Simulation summary

Within MACE-MPA-0+D3(BJ) (machine-learned potential), monoclinic Ge4N8SiSn (space group Pm) is found to have a Hill shear modulus of 57.82 GPa and a VRH Young's modulus of 155.7 GPa.
rhombohedral In4SSe2Te (space group R3m) was studied in DFT (LDA), where its Hill shear modulus equals 16.21 GPa, its VRH Young's modulus equals 41.89 GPa, its C11 equals 68.52 GPa, its C12 equals 23.29 GPa, its C13 equals 21.13 GPa and its C33 equals 42.33 GPa.
Within DFT-PBEsol, trigonal AlCu2GaO4 (space group P-3m1) is found to have a Hill shear modulus of 70.38 GPa, a VRH Young's modulus of 186.1 GPa, a C11 of 267.3 GPa, a C12 of 83.86 GPa and a C13 of 102.8 GPa.
trigonal SSeSn (space group P3m1) (on the lattice of GeSSe) was studied in PET-MAD-S 1.6+D3(BJ) (machine-learned potential), where its Hill shear modulus equals 29.79 GPa, its VRH Young's modulus equals 78.77 GPa, its C11 equals 180.5 GPa, its C12 equals 69.63 GPa, its C13 equals 34.63 GPa and its C33 equals 85.25 GPa.